Computed values

Crystal; Symmetry; Functional; Calculated bandgap energy [eV]
intermetallic Gd₂Ni; I4/mcm; r2SCAN meta-GGA; 0.00
COS (carbonyl sulfide); R3m; HSE06 hybrid DFT; 5.90
Ca2FeH6; Fm-3m; HSE06 hybrid DFT; 3.91
cubic distrontium silicide; -; HSE06 hybrid DFT; 0.77